{"formula": "NdIrInAl3Ga", "sg": "Fmmm, #69", "xc": "SevenNet-l3i5 (machine-learned potential)", "remark": "not the ground state", "transverse speed of sound in a polycrystal [km/s]": 2.207, "elastic Debye temperature [K]": 271.8}
{"formula": "Y2RhAl4Ge2", "sg": "I4/mmm, #139", "xc": "PET-OMat-S (machine-learned potential)", "volume [Å³ per atom]": 19.3}